Simulation summary

a film of rhombohedral BaSnF₆(11-20) on cubic AlP(110) was studied in r²SCAN+rVV10, where its ideal work of separation (W_sep) equals 0.876 J/m^2, its shortest nearest-neighbour distance across the interface equals 1.70 angstrom and its interface dipole Δ equals -1.05 eV.